ωB97M-V/C-PCM//B3LYP-D4 run on reaction HF + SiH(NH₂)₂(NHSiH₃) → SiH₃(NH₂) + SiHF(NH₂)₂ in aqueous solution, in pure water, 1 M undissociated molecules, continuum solvation only (remark: checked against only a few measurements) finished: G(products) − G(reactants) at 25 °C = -84.4 kJ/mol
LC-ωPBE-D3(BJ)/SMD//B3LYP-D4 run on aqueous-phase reaction between H₃PO₄ and SiF₂(OH)(NHSiH₃) giving SiF₂(OH)(OP(O)(OH)₂) and SiH₃(NH₂), in pure water, 1 M undissociated molecules, continuum solvation only (remark: checked against only a few measurements) finished: G(products) − G(reactants) at 25 °C = -8.5 kJ/mol
ωB97M-V/C-PCM//B3LYP-D4 run on the aqueous reaction H2O2 + Ge(GeH3)3(SiH2OH) → H2O + Ge(GeH3)3(OSiH2OH), undissociated molecules at 1 mol/L in pure water, no explicit solvent (remark: checked against only a few measurements) finished: G(products) − G(reactants) at 25 °C = -436.7 kJ/mol
LC-ωPBE-D3(BJ)/SMD//B3LYP-D4 run on the aqueous reaction H3PO4 + SiF(OH)2(NHSiH3) → SiH3(NH2) + SiF(OH)2(OP(O)(OH)2), undissociated molecules at 1 mol/L in pure water, no explicit solvent (remark: checked against only a few measurements) finished: G(products) − G(reactants) at 25 °C = -20.7 kJ/mol
LC-ωPBE-D3(BJ)/SMD//B3LYP-D4 run on aqueous process that converts H₂O + Ga(OH)₂(OGaF(OH)(H₂O))(H₂O) to GaF(OH)₂(H₂O) + Ga(OH)₃(H₂O), in pure water, 1 M undissociated molecules, continuum solvation only (remark: checked against only a few measurements) finished: G(products) − G(reactants) at 25 °C = 37.8 kJ/mol
DLPNO-CCSD(T)/CBS//B3LYP-D4 plus ωB97M-V/SMD solvation run on the aqueous reaction H8N4Si2 (SMILES N[Si]1(N)N[SiH2]N1) + H2O → Si(OH)(NH2)2(NHSiH2NH2), undissociated molecules at 1 mol/L in pure water, no explicit solvent (remark: checked against only a few measurements) finished: G(products) − G(reactants) at 25 °C = -86.2 kJ/mol
LC-ωPBE-D3(BJ)/SMD//B3LYP-D4 run on aqueous reaction HF + H10O7Si5 (SMILES O[Si]1(O)O[SiH2]O[SiH2]O[SiH2]O[SiH2]O1) → SiF(OH)2(OSiH2OSiH2OSiH2OSiH2OH), in pure water, 1 M undissociated molecules, continuum solvation only (remark: checked against only a few measurements; the continuum hydrates HF too weakly) finished: G(products) − G(reactants) at 25 °C = -6.9 kJ/mol
DLPNO-CCSD(T)/CBS//B3LYP-D4 plus ωB97M-V/SMD solvation run on reaction Si(NH₂)(NHSiH₃)₃ + H₂O → NH₃ + Si(OH)(NHSiH₃)₃ in aqueous solution, in pure water, 1 M undissociated molecules, continuum solvation only (remark: checked against only a few measurements) finished: G(products) − G(reactants) at 25 °C = -50.1 kJ/mol
ωB97M-V/SMD//B3LYP-D4 run on aqueous reaction H2O + H12N4O2Si4 (SMILES O[Si]1(O)N[SiH2]N[SiH2]N[SiH2]N1) → Si(OH)3(NHSiH2NHSiH2NHSiH2NH2), in pure water, 1 M undissociated molecules, continuum solvation only (remark: checked against only a few measurements) finished: G(products) − G(reactants) at 25 °C = -14.1 kJ/mol, change in electronic energy on reaction = -52.4 kJ/mol
LC-ωPBE-D3(BJ)/SMD//B3LYP-D4 run on aqueous reaction H2O2 + [Si(OH)3(OAl(OH)3)]⁻ → [Al(OH)3(OOH)]⁻ + Si(OH)4, in pure water, 1 M undissociated molecules, continuum solvation only (remark: checked against only a few measurements) finished: G(products) − G(reactants) at 25 °C = 31.6 kJ/mol
DLPNO-CCSD(T)/CBS//B3LYP-D4 plus ωB97M-V/SMD solvation run on aqueous reaction HOOCCOOH + Sn(OH)3(OIn(OH)2(H2O)) → Sn(OH)3(OC(O)(C(O)(OH))) + In(OH)3(H2O), in pure water, 1 M undissociated molecules, continuum solvation only (remark: checked against only a few measurements) finished: G(products) − G(reactants) at 25 °C = 1.2 kJ/mol
ωB97M-V/SMD//B3LYP-D4 run on reaction H₂O + Ge(OH)₃(OSiH₃) → SiH₃(OH) + Ge(OH)₄ in aqueous solution, in pure water, 1 M undissociated molecules, continuum solvation only (remark: checked against only a few measurements) finished: G(products) − G(reactants) at 25 °C = 0.3 kJ/mol, change in electronic energy on reaction = 11.6 kJ/mol